silicon-I, antimony-silicon pair (Sb_Si–Si_i), q = 0, S = 1/2, approximate Cs symmetry by PBEsol on HSE06 geometries → summed spin population Σρ(Sb) 0.32 electrons, summed spin population Σρ(Si) 0.68 electrons